First-principles data

formula & space group & system & theory & work function φ [eV] \\
\hline
LiIrB & Fddd & (001) surface, ending in half a plane of Li over Ir & r2SCAN & 3.48 \\